Computed values

| Compound | Space group | Case | Method | Remark | Result |
|---|---|---|---|---|---|
| TaSi2 | P6222 | N trapped at a vacancy of Si | RPBE on rescaled r2SCAN geometries | not checked against measurements | log10 of the vacancies per host atom needed to trap half of the N (100 °C) -16.8; log10 of the vacancies per host atom needed to trap half of the N (400 °C) -9.6; log10 of the vacancies per host atom needed to trap half of the N (800 °C) -6.3 |
| Ni(111) with 1.2 Br per nm² on its terrace | - | etch step *Ni + *Br → NiBr(g) (the Ni is an adatom, and takes Br from the terrace), 0.83 nm² cell | RPBE//r2SCAN+rVV10 | not checked against measurements | reaction energy (to the adsorbed products, before desorption) -0.16 eV |
| glassy InGaZnO4 | - | O atom (bonded to 2 In and 1 Ga; 3.43 Å from the defect) at interstitial H (charge +1; as a hydroxyl; nearest metals Ga at 2.5 Å, Ga at 2.5 Å, In at 2.8 Å, In at 2.8 Å and Ga at 3.2 Å) | HSE06 on r2SCAN geometries | such values missed their lab check; a learned potential made the glass; includes a lasting rearrangement of the glass | quadrupole coupling C_Q of ¹⁷O 5.35 MHz |
| Ru(0001), with a quarter layer of O in hcp hollows (2×2) | - | band of the antisymmetric C-H stretch of CH3 bonded to Ru (2 modes per cell) at the reacting site after the step Pt(MeCp)Me3 → Pt(MeCp)Me2* + Me*, 1.0 nm² cell | GGA-PBEsol | the product may have lower forms | mean length of the stretching bonds 1.104 Å |